Calculated properties

SrGaH₅ (Pnma) by HSE06 hybrid DFT => clamped-ion dielectric permittivity ε(∞) 3.60, refr. index 1.90, optical birefringence 0.061, optical reflectivity at photon energies below Eg 0.096, electronic polarisability 9.77 Å³ per formula unit
antimony(III) sulfide (Sb₂S₃) (R3̄m), conduction electrons by HSE06 + spin-orbit coupling => thermopower at room temperature for a doping level of 1e+18 cm⁻³ -352 μV/K, thermopower at room temperature for a doping level of 1e+19 cm⁻³ -174 μV/K, thermopower at room temperature for a doping level of 1e+20 cm⁻³ -57 μV/K
tin(II) selenide (SnSe) (P2₁/m) by r2SCAN meta-GGA (remark: The slope is steeper than 3 meV/K, far beyond any that we have tested, so it's doubtful; By 300 K the gap moves by over half of itself, which is too much for a theory of second order) => valence band edge slope dE_v/dT at room temperature with fixed lattice parameters 1.57 meV/K, shift of the valence band top due to zero-point vibrations in a fixed cell 60 meV, phonon-induced shift of the valence band top at room temperature in a fixed cell 482 meV
Bi₄V₂O₁₁ (Cm), hole-type charge carriers by HSE06 + spin-orbit coupling => largest ratio of power factor to scattering time at room temperature 8.8 ×10¹⁰ W/(m K² s), largest ratio of power factor to scattering time at 600 K 14 ×10¹⁰ W/(m K² s), largest ratio of power factor to scattering time at 900 K 16 ×10¹⁰ W/(m K² s)
Ca₂GaNbO₆ (C2/m), conduction electrons by r2SCAN + spin-orbit coupling => thermopower at room temperature for a doping level of 1e+18 cm⁻³ -586 μV/K, thermopower at room temperature for a doping level of 1e+19 cm⁻³ -392 μV/K, thermopower at room temperature for a doping level of 1e+20 cm⁻³ -218 μV/K, thermopower at room temperature for a doping level of 1e+21 cm⁻³ -94 μV/K
SrPd₅Ge₂ (Immm) by r2SCAN meta-GGA => electron–phonon coupling constant λ 0.39, relative contribution of the three lowest phonon branches to λ 39 %, superconducting transition temperature 0.15 K, superconducting Tc from anisotropic theory 0.24 K, Tc^McMillan 0.17 K, Allen–Dynes Tc 0.18 K
Cs2S2O6 (P63mc) by r2SCAN meta-GGA => average on-site force constant of Cs 29 N/m, average on-site force constant of S 1152 N/m, average on-site force constant of O 355 N/m
Ca₂Sb₂S₅ (P2₁/c), hole-type charge carriers by r2SCAN + spin-orbit coupling => largest ratio of power factor to scattering time at room temperature 7.9 ×10¹⁰ W/(m K² s), largest ratio of power factor to scattering time at 600 K 18 ×10¹⁰ W/(m K² s), largest ratio of power factor to scattering time at 900 K 26 ×10¹⁰ W/(m K² s)
Sr₃Hf₂TiO₉ (P3̄m1), conduction electrons by r2SCAN + spin-orbit coupling => (S²σ/τ)_max at room temperature subject to abs(S) ≥ 100 μV/K 21 ×10¹⁰ W/(m K² s)
BaCuScTeSe₂ (Cmcm) by r2SCAN + spin-orbit coupling (remark: The undoped crystal's own electrons and holes change the coefficient by 10 μV/K or more up to 10¹⁸ per cm³ at 600 K and up to 10¹⁹ at 900 K, and the second set's often at heavier doping and lower temperature too. Those values hang on the gap, and on giving electrons and holes the same relaxation time. r2SCAN usually makes a gap too narrow. HSE06 gives these bands a gap of 0.93 eV) => σ/τ (undoped, 300 K) 0.00010 ×10¹⁸ per Ω m s, σ/τ (undoped, 600 K) 0.035 ×10¹⁸ per Ω m s, σ/τ (undoped, 900 K) 0.31 ×10¹⁸ per Ω m s
Sr₂CoTeO₆ (P2₁/c), at 600 K by r2SCAN+U => lattice thermal conductivity 1.6 W m-1 K-1, lattice thermal conductivity without isotope scattering 1.6 W m-1 K-1, phonon thermal conductivity κph in grains of size 100 nm 1.5 W m-1 K-1, phonon thermal diffusivity 0.51 mm²/s, constant-volume volumetric heat capacity ρc_v 3.08 MJ/(m³ K), mode-heat-capacity-weighted average anharmonic linewidth as a percentage of frequency 6.7
MgRuO₄ (P2/c) by r2SCAN meta-GGA => Δa/a0 in percent at a ΔV/V0 of 1% 0.45, relative change in lattice constant b (%) for a volume expansion of 1% 0.32, relative change in cell parameter c (%) for a relative volume change of 1% 0.24